SOGGA run on SrCuSeF (P4/nmm, #129), (100) surface, 4.0 Å film (remark: doubtful: it includes the strain energy of another functional's geometry) finished: surface energy = 0.56 J/m^2